Computed values

Compound; Case; Theory; Remark; per-cell gain in infrared absorption intensity, given as that of one equally tall line [km/mol]
clean Mo(110); gain peak (mostly the antisymmetric deformation of CH3 bonded to three Mo) in the infrared difference spectrum (after less before, reacting groups only, field normal to the surface, 20 cm-1 line width) of the step OMe* → O* + CH3* (earlier: OMe is adsorbed alone), 1.1 nm² cell; r2SCAN+rVV10; "not checked against measurements; the product may have lower forms"; 5.7
α-cristobalite SiO2(101) with 4.9 single silanols per nm²; "gain peak (mostly the O-H stretch of weakly hydrogen-bonded OH bonded to Si) in the infrared difference spectrum (after less before, reacting groups only, field normal to the surface, 20 cm-1 line width) of the step O-SiMe3* + Si2Cl6 → O-Si(SiCl3)Cl2* + SiMe3Cl (earlier: SiMe3(NMe2) binds at O-H and loses NMe2 as HNMe2; SiCl3 = trichlorosilyl), 1.6 nm² cell"; r2SCAN+rVV10; "not checked against measurements; the product may have lower forms"; 89
clean Si(001)-(2×1) surface; gain peak (mostly the symmetric Si-H stretch of SiH3 bonded to Ge) in the infrared difference spectrum (after less before, reacting groups only, field normal to the surface, 20 cm-1 line width) of the step SiH4(g) → SiH3* + H* (at neighbouring atoms of two dimers in one row (bare Si and bare Ge)), 2.4 nm² cell; r2SCAN+rVV10; "not checked against measurements; the product may have lower forms"; 20
β-Si3N4(0001) with 6.0 NH2 and 6.0 NH per nm²; gain peak (mostly the antisymmetric N-H stretch of weakly hydrogen-bonded NH2 bonded to Hf and Si) in the infrared difference spectrum (after less before, reacting groups only, field normal to the surface, 20 cm-1 line width) of the step N-H* + HfCl4 → N-HfCl3* + HCl, 1.5 nm² cell; r2SCAN+rVV10; "not checked against measurements; the product may have lower forms"; 13
hydroxylated α-Al2O3(0001) surface with 15.3 bridging OH groups per nm²; gain peak (mostly the O-H stretch of hydrogen-bonded OH bonded to three Al) in the infrared difference spectrum (after less before, reacting groups only, field normal to the surface, 20 cm-1 line width) of the step O-SiMe3* + AlMe3 → O-AlMe2* + SiMe4 (earlier: SiMe3(NMe2) binds at O-H and loses NMe2 as HNMe2), 1.4 nm² cell; r2SCAN+rVV10; "not checked against measurements; the product may have lower forms"; 7.3
Ru(0001), with a quarter layer of O in hcp hollows (2×2); gain peak (mostly the antisymmetric deformation of CH3 bonded to In) in the infrared difference spectrum (after less before, reacting groups only, field normal to the surface, 20 cm-1 line width) of the step InMe3 → InMe2* + Me*, 1.0 nm² cell; r2SCAN+rVV10; "not checked against measurements; the product may have lower forms"; 1.1